First-principles data

crystal & symmetry & functional & remark & result \\
\hline
triclinic C$_{13}$H$_{10}$F$_{3}$NO$_{2}$ & P-1, No. 2 & hybrid DFT (HSE06) & - & calculated least direct gap 2.52 eV; calculated band gap with spin-orbit coupling 2.36 eV \\
Fr2Tl3F5 & C2/m & DFT (r2SCAN) & - & calculated least direct gap 3.05 eV; calculated band gap with spin-orbit coupling 2.89 eV; calculated least direct gap with spin-orbit coupling 2.89 eV \\
triclinic Ac$_{2}$AgPuO$_{8}$ & P-1, No. 2 & hybrid DFT (HSE06) & - & calculated least direct gap 2.32 eV \\
triclinic Pr$_{2}$Mo$_{4}$O$_{15}$ & P-1, No. 2 & hybrid DFT (HSE06) & 4f levels left out & calculated least direct gap 4.44 eV \\